- Ag₂Cu₃Al (110) surface (P2/m, monoclinic), 9.4 Å thin film: r²SCAN electronic DOS in a window of about ±0.2 eV centered on the Fermi energy 0.321 states/eV per atom
- tetragonal strontium titanium trioxide, titanium-site arsenic, 1 out of 8: r²SCAN (remark: doubtful: the moment doesn't fit the electron count, so bands are partly filled on this k-mesh) total spin moment per cell 0.630 μ_B, largest local magnetic moment (spin contribution) 0.132 μ_B